We ran r2SCAN meta-GGA on Ti3Mo2Pt intermetallic (space group P4/mmm) and found that its ⟨V_Bader⟩(Ti) is 10.1 Å3, its ⟨V_Bader⟩(Mo) is 20.6 Å3 and its ⟨V_Bader⟩(Pt) is 22.5 Å3. When thallium zirconium bromide (Tl2ZrBr6) (space group R-3) is calculated with r2SCAN+rVV10, the electron effective mass m_n* (density of states) is 4.7 m_0, the CB effective density of states at 300 K is 2.6e+20 per cm³, the energy separation between the two lowest conduction bands is 0.00 eV, the effective mass (holes) is 2.1 m_0, the valence-band density-of-states effective mass is 5.9 m_0 and the hole effective density of states (Nv) at 300 K is 3.6e+20 per cm³.